According to HSE, an O vacancy with added NH near the interface of amorphous HfO2 on amorphous In2O3 (0.0 Å into the amorphous HfO2 from interface 1) (remark: one site in one model; the passivant doesn't stay bonded at the defect; the defect moves or rebonds away from this site; its depth differs with its charge) has a net spin moment (charge state +6) of 0.00 μB.